Calculated properties

r²SCAN predicts that the Mössbauer hyperfine parameters of 197Au in NiPd$_5$Au$_2$ (Pbam) has an Au quadrupole splitting of -0.44 mm/s, a V$_{zz}$ at the Au nucleus of -4.14 ×10²¹ V/m² and an asymmetry parameter of the electric field gradient at Au of 0.09.

r²SCAN predicts that La$_2$CuSi$_2$ (C2/m) has an ω$_p$ of 1.59 eV, a Fermi velocity v$_F$ (rms) of 3.05 ×10⁵ m/s, a ρ·λ of 67.0 ×10⁻¹⁶ Ω m², a smallest intraband plasma frequency of 1.20 eV, a highest plasma frequency ω$_p$ in any direction of 1.92 eV and a best-axis ρλ of 51.6 ×10⁻¹⁶ Ω m².